{"formula": "Si(CH3)2(CHCH2)/Cu(111) adsorption system", "xc": "rev-vdW-DF2", "minimum adsorbate–surface C–Cu distance [Å]": 2.21, "minimum adsorbate–surface Si–Cu distance [Å]": 2.49, "length of the C–C bond in the adsorbed state [Å]": 1.38, "longest intra-adsorbate C-Si bond length [Å]": 1.90}
{"formula": "dicobalt hexacarbonyl tert-butylacetylene adsorbed on bare Ru(0001)", "case": "adsorbed without dissociation, 0.63/nm²", "xc": "rev-vdW-DF2", "remark": "partly dissociated, with a bond stretched by over 18%", "shortest C-Ru bond length between adsorbate and surface [Å]": 2.08}
{"formula": "hydroxylated monoclinic ZrO2(-111), with 4.5 bridging OH per nm²", "case": "reaction [C5H13O2Si]* + Ru(tmm)(CO)3 → [C5H13O2Si]Ru(tmm)(CO)2* + CO (Ru(tmm)(CO)3 = tricarbonyl(trimethylenemethane)ruthenium) at a full inhibitor layer of trimethoxy(propyl)silane (bound by Si(nPr)(OMe)3 + H* → SiC5H13O2* + CH4O; 2.3 per nm²), less one molecule per cell,, 1.33 nm² cell, gas at 10 Pa", "xc": "transition-state theory on r²SCAN+rVV10", "remark": "not checked against measurements; from a constrained structure, not a true saddle; the final products' energy is unknown; with estimated vibrations", "log10 of net reaction events per site per second at 150 °C, disregarding competing reactions": -30.6, "log10 of net reaction events per site per second at 250 °C, disregarding competing reactions": -24.5, "log10 of net reaction events per site per second at 350 °C, disregarding competing reactions": -20.5}
{"formula": "silicon", "sg": "No. 227", "case": "silicon recoil atom, PKA coordinated by 4 Si, 144-atom supercell, 0 K, recoil direction [0.33 0.32 1], 30° from the direction to a bonded neighbor, impact parameter 1.2 Å with the Si atom 2.0 Å ahead", "xc": "r²SCAN molecular dynamics", "max. KE of any other atom (E_PKA = 6.91 eV) [eV]": 2.7, "max. KE of any other atom (E_PKA = 9.95 eV) [eV]": 3.4, "max. KE of any other atom (E_PKA = 11.9 eV) [eV]": 4.0, "max. KE of any other atom (E_PKA = 14.3 eV) [eV]": 4.7, "max. KE of any other atom (E_PKA = 17.2 eV) [eV]": 5.4, "max. KE of any other atom (E_PKA = 20.6 eV) [eV]": 6.2}
{"formula": "bare, unpassivated amorphous InGaZnO4", "case": "N atom (bonded to 2 C and Ta; one of 3 alike) of intact adsorbed Ta(NMe2)5, at a coverage of 0.86/nm²", "xc": "r²SCAN+rVV10", "remark": "one small patch, and a learned potential made the glass; partly dissociated, with a bond stretched by over 18%; at best metastable, as a reacted form is lower; a bond of the surface opens", "shortest N-C bond distance [Å]": 1.45, "maximum bond distance r_max(N–C) [Å]": 1.46, "N–Ta bond length [Å]": 2.03, "height h above the top non-H atom of the adsorbate-free slab [Å]": 1.9}
{"formula": "H interstitial in 1:3:2 (In:Ga:Zn) amorphous In-Ga-Zn oxide", "case": "168-atom model no. 4, EF = E_CBM, chemical potential from ½H2", "xc": "HISS", "remark": "a learned potential made the glass; the activation energy is too high, to judge by measurements; the highest saddle's energy is only estimated", "E_form,min + E_mig (long-range), charge +1 [eV]": 0.92}
{"formula": "YAG (YAG)", "case": "point defect N_O, Δμi = 0 for all elements, relative to the elemental phases", "xc": "r²SCAN with HSE06 band edges", "remark": "not checked against measurements", "E_form (EF at midgap) [eV]": 5.40, "preferred defect charge q with the electron chemical potential at mid-gap [e]": -1}
{"formula": "bare W(110)", "case": "reaction Hf(MeCp)2Me(OMe) → Hf(MeCp)2(OMe)* + Me* (Hf(MeCp)2Me(OMe) = methoxo(methyl)bis(methylcyclopentadienyl)hafnium) at a full inhibitor layer of trimethoxy(propyl)silane (bound by Si(nPr)(OMe)3 → SiC5H13O2* + CH2O* + ½ H2; 2.0 per nm²), 1.48 nm² cell", "xc": "optB88-vdW//r²SCAN+rVV10", "remark": "not checked against measurements; an unconfirmed saddle; the inhibitors move aside, over an unknown barrier", "apparent activation energy relative to the separated reactants [eV]": 0.77, "transition-state energy relative to the adsorbed state [eV]": 2.16, "change in transition-state energy due to the inhibitor (inhibited − uninhibited, most favorable site on each) [eV]": 3.18}